DFT results

Within RPBE//r²SCAN+rVV10, the reaction BH3(g) → BH2* + H* (dissociative adsorption) at the two atoms of one dimer (bare Si and bare Si) on clean Si(001)-(2×1) surface with a nearby Ge atom in the nearest equivalent top site without a bond to the reaction site (2.36 nm² slab cell) (remark: r2SCAN+rVV10 missed its lab check on barriers) is found to have an activation barrier relative to the adsorbed state of 0.08 eV, an apparent barrier referenced to separated reactants of -1.55 eV and an Ea,rev of 0.04 eV.
Within rev-vdW-DF2//r²SCAN+rVV10, the etch step *Hf + *OH + HF(g) → *Hf-F + H2O(g) (HF turning OH into H2O) on monoclinic HfO₂(001) with 7.6 bridging OH nm⁻² (lateral cell area of 1.06 nm²) (remark: not checked against measurements; the barrier may be largely the molecule's release from another site) is found to have an activation barrier relative to the adsorbed state of 0.30 eV, an energy of the TS referenced to the separated reactants of -0.38 eV and a backward barrier from the adsorbed product state of 0.38 eV.
The reaction N-H* + WOCl4 → N-WOCl3* + HCl on amorphous Si3N4 with 4.3 NH2 and 4.3 NH per nm² (1.16 nm² cell) was studied in rev-vdW-DF2//r²SCAN+rVV10 (remark: r2SCAN+rVV10 missed its lab check on barriers; includes a surface proton's move; its edge-sharing tetrahedra may be unusually reactive; one patch of a glass that a learned potential made; the saddle may be that of another motion; the slab has a lower form), where its activation energy from the adsorbed state equals 1.30 eV.
Within optB88-vdW//r²SCAN+rVV10, the reaction Ru(tmm)(CO)3 → Ru(tmm)(CO)2* + CO (Ru(tmm)(CO)3 = tricarbonyl(trimethylenemethane)ruthenium) on amorphous MoO₃ with an OH density of 4.1 nm⁻², as a model of native Mo oxide (lateral cell area: 1.46 nm²) (remark: r2SCAN+rVV10 missed its lab check on barriers; a lower path may exist; its electronic state is in doubt; may be too low, as electrons probably enter the slab's coarsely sampled conduction band; one patch of a glass that a learned potential made) is found to have an activation energy from the adsorbed state of 1.82 eV and a transition-state energy referenced to the reactants at infinite separation of 0.91 eV.
Within rev-vdW-DF2//r²SCAN+rVV10, the reaction O-H* + Si3H8 → O-SiH(SiH3)2* + H2 on amorphous SiO₂ with 4.1 OH/nm² (lateral cell area: 1.45 nm²) (remark: r2SCAN+rVV10 missed its lab check on barriers; one patch of a glass that a learned potential made; the slab has a lower form) is found to have an activation energy from the adsorbed state of 1.61 eV and a transition-state energy referenced to the reactants at infinite separation of 0.97 eV.
Within RPBE//r²SCAN+rVV10, the ligand transfer F* + Ga(NMe2)3 → NMe2* + GaF(NMe2)2, which hands NMe2 to a top Zr atom (originally bonded to 5 F and 3 O) on fluorinated monoclinic ZrO2(-111), with 18.0 F per nm² (1.33 nm² cell) (remark: r2SCAN+rVV10 missed its lab check on barriers; a higher saddle may lie on the way; a lower path may exist; the starting site has a lower form; the surface is metastable, as it has a lower form) is found to have an activation barrier relative to the adsorbed state of -0.13 eV, an energy of the TS referenced to the separated reactants of 0.52 eV, a backward barrier from the adsorbed product state of 0.26 eV and an effective activation energy Ea,eff (largest uphill climb from any state to a later one, desorption included) of 0.65 eV.
The reaction CH3* + H* → CH4(g) (recombinative desorption) at two neighbouring top atoms (In-CH3 and Ga-H) on H-terminated GaN(0001) apart from the reaction site (three out of four top-layer atoms carry H, 1.05 nm² simulation cell) was studied in rev-vdW-DF2//r²SCAN+rVV10 (remark: r2SCAN+rVV10 missed its lab check on barriers), where its forward reaction barrier, Ea,fwd equals 2.39 eV and its backward barrier from the adsorbed products equals 1.68 eV.
Within r²SCAN+rVV10, the etch step Cl2(g) → 2 Cl (each on 1 Ti) (Cl2 breaking its Cl-Cl bond) on bare C54-TiSi2(001) (lateral cell area of 1.57 nm²) (remark: not checked against measurements; no saddle was found; the surface is metastable, as it has a lower form) is found to have a transition-state energy relative to the initial state of the path of 0.00 eV.
The reaction PH2* + H* → PH* + H2(g) (elimination from an adsorbed fragment; the group's H leaves with the other site's H, and its P atom bonds to that site) at the two atoms of one dimer (Si-PH2 and Si-H) on Si(001)-(2×1):H surface, apart from the reacting sites (2.36 nm² slab cell) was studied in r²SCAN+rVV10 (remark: not checked against measurements; a spin crossing wasn't calculated), where its forward reaction barrier, Ea,fwd equals 2.45 eV and its backward barrier from the adsorbed products equals 1.37 eV.
The reaction H* + H* → H2(g) (recombinative desorption) at the two atoms of one dimer (Ge-H and Sn-H) on otherwise clean germanium (001)-(2×1) surface (2.56 nm² slab cell) was studied in HSE06-D3(BJ)//r²SCAN+rVV10 (remark: r2SCAN+rVV10 missed its lab check on barriers; the surface rearranged as it relaxed), where its forward reaction barrier, Ea,fwd equals 1.57 eV and its backward barrier from the adsorbed products equals 0.84 eV.
Within HSE06-D3(BJ)//r²SCAN+rVV10, the reaction Zn(CH3)2(g) → ZnCH3* + CH3* (dissociative adsorption) at the two atoms of one dimer (bare As and bare As) on clean GaAs(001)-c(4×4)β (the dimer is the middle one of its block, 1.28 nm² cell) (remark: r2SCAN+rVV10 missed its lab check on barriers; other bonds change too) is found to have an activation barrier relative to the adsorbed state of 1.27 eV, an apparent barrier referenced to separated reactants of 0.67 eV, an Ea,rev of 2.04 eV and an overall energy barrier (largest rise from any state to a later one) of 1.27 eV.
The reaction MoCl5 → MoCl4* + Cl* at a full inhibitor layer of methanethiol (bound by MeSH → CH3S* + ½ H2; 7.8 per nm²), less one molecule per cell, on bare Mo(110) (1.54 nm² cell) was studied in optB88-vdW//r²SCAN+rVV10 (remark: not checked against measurements; from a constrained structure, not a true saddle; the adsorbed precursor is ionized, so this holds only at about one per cell; the inhibitors move aside, over an unknown barrier), where its activation energy from the adsorbed state equals 1.22 eV.
Within r²SCAN+rVV10, the reaction Ge2H6(g) → GeH3* + GeH3* (dissociative adsorption) at the two atoms of one dimer (bare Ge and bare Ge) on Ge(001)-(2×1):Cl surface, apart from the reacting sites (2.56 nm² slab cell) (remark: this method missed its lab check on barriers; a lower path may exist) is found to have an activation barrier relative to the adsorbed state of 1.03 eV, an apparent barrier referenced to separated reactants of 0.17 eV and an Ea,rev of 2.40 eV.
The reaction Mo(MeCp)(CO)2(NO) → Mo(MeCp)(CO)2* + NO* (Mo(MeCp)(CO)2(NO) = dicarbonyl(methylcyclopentadienyl)(nitrosyl)molybdenum) on bare TiN(100) (1.16 nm² cell) was studied in r²SCAN+rVV10 (remark: this method missed its lab check on barriers; a structure isn't fully relaxed), where its activation energy from the adsorbed state equals 1.67 eV and its transition-state energy referenced to the reactants at infinite separation equals -1.28 eV.
The reaction tBuCOOH → O2CtBu* + H* (by O-H scission; tBuCOOH = pivalic acid) on bare Cu(111) (0.88 nm² cell) was studied in optB88-vdW//r²SCAN+rVV10 (remark: r2SCAN+rVV10 missed its lab check on barriers), where its activation energy from the adsorbed state equals 0.75 eV and its transition-state energy referenced to the reactants at infinite separation equals 0.05 eV.
The reaction MoO2Cl* + H2 → MoHO2* + HCl on AlN(0001), with NH2 on three in four of the top Al atoms and NH3 on the rest, carrying the product of N-H* + MoO2Cl2 → N-MoO2Cl* + HCl (1.00 nm² cell) was studied in rev-vdW-DF2//r²SCAN+rVV10 (remark: not checked against measurements; the polar slab has an unscreened field; the precursor's own reaction is doubtful; the reference surface relaxed to a lower form), where its activation energy from the adsorbed state equals 1.53 eV, its transition-state energy referenced to the reactants at infinite separation equals 1.44 eV, its E(separated products) − E(separated reactants) equals 1.75 eV and its overall reaction energy, separated reactants to separated products (annealed surface) equals 1.49 eV.
Within rev-vdW-DF2//r²SCAN+rVV10, the reaction Mo(C6H6)2 → C12H11Mo* + H* (by C-H scission) at a full inhibitor layer of acetylacetone (enol) (bound by Hacac → C5H7O2* + ½ H2; 2.7 per nm²), less one molecule per cell, on W(110) (clean surface) (lateral cell area: 1.48 nm²) (remark: not checked against measurements; a spectator ligand has slipped on or left its metal; other bonds change too) is found to have an activation energy from the adsorbed state of 0.34 eV.
Within rev-vdW-DF2//r²SCAN+rVV10, the reaction Et2S → C4H9S* + H* (by C-H scission; Et2S = diethyl sulfide) on Ru(0001) (clean surface) (lateral cell area: 1.01 nm²) (remark: r2SCAN+rVV10 missed its lab check on barriers) is found to have an activation energy from the adsorbed state of 0.52 eV and a transition-state energy referenced to the reactants at infinite separation of -1.60 eV.